Calculations on RhH(CO)₃ on the (111) surface of rhodium with rev-vdW-DF2 yield a Rh-H bond length within the adsorbate of 1.67 Å.
Calculations on RhHF₅ adsorbed on RhAl(110) exposing both Al and Rh atoms with rev-vdW-DF2 (remark: the surface itself rearranges; some starts fell apart, so it may be short-lived) yield a Rh-H bond length within the adsorbate of 1.75 Å.